Calculated properties

[r2SCAN+D3(BJ)] Bi2Sb4Te9 (P1): lattice constant a = 4.312 Å, lattice constant b = 10.70 Å, lattice constant c = 11.43 Å